bulk diffusion of Ni in Cu was studied in PBEsol (remark: the same calculation in r2SCAN missed its lab check), where its energy of substitutional Ni above the most favourable Ni configuration there equals 0.00 eV and its energy difference between the substitutional Ni–vacancy pair on Cu sites and the most stable state of Ni there equals 1.24 eV.